Within r²SCAN+rVV10, AlH₅Na₂ in P4/mmm, #123 (+2.4% (110) biaxial strain) is found to have a me* of 0.44 m₀. Cs₂KMg₂Te₄Tl in Cm, #8 (applied [100]–[010] shear of +1.5%) was studied in r²SCAN, where its me* equals 0.69 m₀. H₆KMnNa in F-43m, #216 was studied in WC, where its me* equals 2.26 m₀. Within GGA-PBEsol, RbNaMnH6 in F-43m (on the lattice of KNaMnH6) is found to have a me* of 2.10 m₀. Mo₂O₈Zr in C2/m, #12 was studied in rev-vdW-DF2, where its me* equals 1.00 m₀. CH₈N₄O₄S in P-1, #2 (under 1 GPa pressure) was studied in r²SCAN+D3(BJ) (remark: doubtful), where its me* equals 5.00 m₀. AlFeMgNb in F-43m, #216 (in the unit cell of MgNbRuAl) was studied in LDA, where its me* equals 0.36 m₀. Within N12, Rb2SnPo2 in Ibam is found to have a me* of 0.78 m₀. Within GGA-PBEsol, CaBiSe2Br in C2/m is found to have a me* of 0.27 m₀. CoIn₂S₄ in I-4, #82 was studied in r²SCAN (remark: doubtful), where its me* equals 1.13 m₀. C₂N₂Se₂Zn in P2₁/c, #14 was studied in HSE06+D3(BJ), where its me* equals 1.04 m₀. InAlTeSe2 in Cm was studied in rVV10 (remark: doubtful: the gap is so narrow that the bands may be inverted), where its me* equals 0.10 m₀. Within r²SCAN, wurtzite GaP in P63mc (+3% shear strain between [1-100] and [0001]) is found to have a me* of 0.30 m₀. Experimentally, GaP (F-43m) has an electron mass of 0.25 m_e (n-type, cyclotron mass, B along [100], pulsed-field cyclotron resonance). Within GGA-PBEsol, KLiNb₂S₆ in R3, #146 is found to have a me* of 1.10 m₀. hexagonal BN (uniaxial strain ε = +1% along [1-100]) was studied in rev-vdW-DF2, where its me* equals 0.52 m₀. Within GGA-PBEsol, CdMg₂Se₅Zn₂ in I-4m2, #119 is found to have a me* of 0.12 m₀. Within GGA-PBEsol, Br₅Cs₂Li₂Na in P1, #1 (uniaxial strain ε = -1.5% along [100]) is found to have a me* of 0.36 m₀. orthorhombic-I ZrO2 in Pbca (+1.6% biaxial strain in the (001) plane, other dimensions held) was studied in GGA-PBEsol, where its me* equals 1.34 m₀. H₅Na₂Sc in P4/mmm, #123 was studied in N12, where its me* equals 0.98 m₀. Within r²SCAN, an atomically thin sheet of O₂Sn is found to have a me* of 0.35 m₀. Within GGA-PBEsol, GaInLiNaS₄ in P1, #1 is found to have a me* of 0.32 m₀. HgK₂Se₂ in C2/m, #12 was studied in GGA-PBEsol, where its me* equals 0.36 m₀. AlH₆Lu in R-3m, #166 (under 8 GPa pressure) was studied in optPBE-vdW, where its me* equals 0.29 m₀. Within r²SCAN, Au₂CdGeS₄ in Pmn2₁, #31 is found to have a me* of 0.49 m₀.